formula, symmetry, case, method, remark, result
NbTiO4 (100) surface, Cmmm, 9.9 Å slab, DFT-r2SCAN, -, work function 4.78 eV
rocksalt aluminium nitride (001) surface, -, 10.1 Å slab, r2SCAN+rVV10, -, γ_surf 1.81 J m⁻²
SnMg2SiN4, Pc, -, WC, doubtful: it includes the strain energy of another functional's geometry, formation energy per atom -0.83 eV per atom
CuAu-I-type Ga2SbAs, -, -, DFT-PBEsol, -, bulk modulus B 60 GPa